An H atom (neighbours Zn at 1.72 Å (which has 4 O), In at 1.96 Å (5 O); nearest O at 2.58 and 2.58 Å) at an O vacancy holding one H (charge +1; as H on metal; the missing O was bonded to 2 Ga and 1 Zn; nearest metals Ga at 1.8 Å, Ga at 2.0 Å, Zn at 2.7 Å, Zn at 2.9 Å and Zn at 3.2 Å) in amorphous InGaZnO4 generated with a cooling rate of 3 K/ps was studied in LAK on r²SCAN geometries (remark: such values missed their lab check, which had only other elements; a learned potential made the glass), where its C_Q(²H) equals 0.037 MHz and its EFG tensor asymmetry equals 0.62.
Within PBEsol, the polar Pca2₁ phase of ZrO2 with 3.12 cat.% Mg and compensating vacancies on 1.56% of O sites ((111) film, +2% epitaxial strain, one Zr31MgO63 SQS supercell) (remark: not checked against measurements) is found to have a mean static k value at fixed strain of 29.4, an out-of-plane static relative permittivity of the film, strain-clamped of 28.8, an ε∞ (mean) of 5.42, an ε11^S (static, a = long axis) of 23.5, an εb at fixed strain (static) of 32.0 and an εc at fixed strain (static, polar axis) of 32.7.
Within PBEsol, an α-In2Se3-type monolayer of Ga2S3 in its polar form (the polar form is taken with its fourfold metal below and sixfold above, doped by two symmetric gates, carriers at 300 K, atoms held fixed) (remark: not checked against measurements; rough if the carriers fill a light pocket) is found to have an EF relative to the VBM (ps = 10×10¹³ cm⁻²) of -52 meV, an EF relative to the VBM (ps = 3×10¹³ cm⁻²) of 4 meV, an EF relative to the VBM (ps = 1×10¹³ cm⁻²) of 39 meV, a Fermi energy measured from the conduction band edge at a sheet electron density of 1×10¹³ cm⁻² of -6 meV and a Fermi energy measured from the conduction band edge at a sheet electron density of 3×10¹³ cm⁻² of 48 meV.
Within r²SCAN+rVV10 on rev-vdW-DF2 geometries, an ordered monolayer of the thiol C6H5F9S (R-SH → RS* + ½ H2, R = 1H,1H,2H,2H-perfluorohexyl) on bare Ag(111) (remark: this kind of calculation missed its lab check; without the metal adatoms that real thiolates bind) is found to have a grafting density giving the lowest per-molecule energy (of 2.32, 2.78 and 3.47) of 2.32 molecules/nm².
Within r2SCAN, a substitutional palladium dopant (Pd_{Si}) in Si (overall spin moment 1 μB when the defect charge is +1, 0 μB when it is 0) (remark: the spin is unsure; this method missed its lab check) is found to have a charge-state transition level (1+/0) referenced to the VBM of 0.20 eV and a charge-state transition level (1+/0) under the CBM of 0.58 eV. In experiments on Si (Fd-3m), the defect level above the valence band is 0.3 eV (for Pd, donor, substitutional, activation energy) and the defect level above the valence band is 0.33 eV (for Pd, donor, substitutional).
Reacted O2 (turned into CH3O2 (with CH3 from the slab, on Si)) on α-cristobalite SiO2(101) with 4.9 Si-CH3 per nm² (coverage 0.61 per nm²) was studied in r²SCAN on r²SCAN+rVV10 geometries (remark: other products may be lower), where its adsorption-induced vacuum level shift ΔE_vac (relative to the surface without adsorbate) equals 0.01 eV.
An O atom (bonded to 1 In, 1 Ga and 1 Zn at 1.86 to 2.14 Å) in amorphous mixed oxide of indium, gallium and zinc in the atomic proportions 2:1:1 (pristine structure from quench run 6) was studied in r2SCAN (remark: such values missed their lab check; a learned potential made the glass; the sign means little, as η is near 1), where its electric quadrupole coupling constant C_Q of the O-17 nucleus equals 4.81 MHz and its EFG tensor asymmetry equals 0.93.
A niobium-on-silicon substitution (Nb_{Si}) in β-Si3N4 (space group P63/m, #176) (most stable geometry for each charge state) was studied in r2SCAN (remark: not checked against measurements), where its Ω_rel for q = +1 with EF at the valence-band maximum equals 9.3 Å³, its relaxation volume in charge state +1 with the Fermi level at the conduction band minimum equals 11.6 Å³, its slope of defect formation energy vs. (001) biaxial tensile strain, charge state +1, Fermi level at VBM equals -188 meV/%, its strain derivative of the defect formation energy for uniaxial stress along [100] (tensile strain positive), charge state +1, EF at the VBM, minimum over defect orientations equals -92 meV/% and its maximum strain derivative of the defect formation energy over orientations, uniaxial tension along [100], charge state +1, Fermi level at the VBM equals -28 meV/%.
A Cl atom (in Cl3Hf; bonded to Hf, and to Mo of the surface) of reacted HfCl4 (split into Cl3Hf (on Mo and O) and Cl (on Mo)) on p(2×1)-O/Mo(110) (0.5 ML, threefold hollow) (adsorption density 0.89 nm⁻²) was studied in r²SCAN on r²SCAN+rVV10 geometries (remark: other products may be lower), where its ground-state Bader charge of Cl equals -0.62 e, its Cl Bader charge (core-hole state, incl. hole charge) equals -0.03 e and its adsorbate Bader electron gain in the core-hole state (overstates charge transfer) equals 0.53.
The reaction Si-Si + H2O → Si-OH + H-Si of one molecule with one Si-Si bond in SiOₓ glass (x = 1.75, simulated as Si40O70) (at one 2.32 Å bond picked for a low transition state and as typical, with the attacked Si bonded to 3 O and 1 Si, and the leaving Si to 3 O and 1 Si at angles of 103°, 111° and 119° to the bond) was studied in r²SCAN on r²SCAN+rVV10 geometries (remark: barely checked against measurements; the glass is a bond-switching model; other bonds change too; probably about 0.2 eV too low, to judge by coupled cluster on molecules), where its ETS (vs. free gas + empty glass) equals 1.72 eV and its ΔE‡ relative to the molecule's lowest minimum beside the bond equals 2.05 eV.
an antiparallel bilayer of SnSe2 on ZrSe2 in AbC BaC stacking (sites lettered from the bottom, anions in capitals, strained to a common lattice) was studied in r²SCAN+rVV10 (remark: not checked against measurements), where its E − E(AbC AcB) equals 12.54 meV per unit cell, its vdW gap d_vdW (atomic plane to atomic plane) equals 3.196 Å, its potential step (top vacuum minus bottom vacuum) equals -42.3 mV, its rigid-layer shear mode frequency equals 12.1 cm^-1, its layer-breathing mode (LBM) frequency for rigid layers equals 28.3 cm^-1 and its electron transfer from the bottom layer to the top layer equals 1.50 ×10¹² cm⁻².
Sc(cyclo[CCHCHCHCH])CpCl adsorbed on Al/Sc-terminated Al3Sc(111) was studied in r²SCAN+rVV10//rev-vdW-DF2 (remark: the same calculation in rev-vdW-DF2 missed its lab check), where its ΔE_form (ref. Sc(s), CH4(g), HCl(g), H2(g)) equals 6.99 eV.